{"compound": "Hf4 N5 Zr1", "space_group": "#87", "system": "-0.8% biaxial strain in the (001) plane", "method": "DFT-r2SCAN", "cell parameter a [Å]": 7.099, "c-axis lattice parameter [Å]": 4.544, "ρ_calc [g/cm^3]": 12.69, "⟨dNN⟩ [Å]": 2.225, "min. N–1NN distance [Å]": 2.215, "maximum distance from N to its first-shell neighbors [Å]": 2.291}
{"compound": "monoclinic CoSb2", "space_group": "P21/c", "system": "-1.2% uniaxial strain along [100]", "method": "SevenNet-0 (machine-learned potential)", "volume [Å³ per atom]": 20}
{"compound": "Au1 In1 Sb2", "space_group": "#156", "method": "PET-OMat-S (machine-learned potential)", "elastic stiffness c44 [GPa]": 5.49, "isotropic Poisson ratio (VRH)": 0.426, "longitudinal acoustic velocity (polycrystalline average) [km s⁻¹]": 2.731, "polycrystalline transverse sound velocity [km s⁻¹]": 0.979, "elastic Debye temperature θD [K]": 103.1}
{"compound": "Ge1 Si1", "space_group": "#194", "method": "RPBE", "remark": "doubtful: it includes the strain energy of another functional's geometry", "total energy with respect to the R-3m structure [meV per atom]": 348.5}
{"compound": "Mo1 Nb1 Si4", "space_group": "#38", "method": "PET-MAD-S 1.6 (machine-learned potential)", "remark": "doubtful: it relaxed to a cell whose proportions differ from the given one's by over 8%", "bulk modulus [GPa]": 168}
{"compound": "Cl2 Nb1 S2", "space_group": "#12", "system": "-0.8% uniaxial strain along [100]", "measured": "unstrained Cl2 Nb1 S2 (C2/m): band gap 1.89 eV (single crystal, 298 K, indirect, optical absorption)", "method": "HSE06@PBE", "theoretical band gap [eV]": 2.3}
{"compound": "CaF2 (calcium fluoride)", "space_group": "#136", "method": "DFT-r2SCAN", "remark": "doubtful: it includes the strain energy of another functional's geometry", "total energy with respect to the Pnma structure [meV per atom]": 46.54}
{"compound": "Cr2 O3 S3 Y2", "space_group": "#115", "method": "DFT-PBE", "magnetic moment [μB per atom]": 0.6}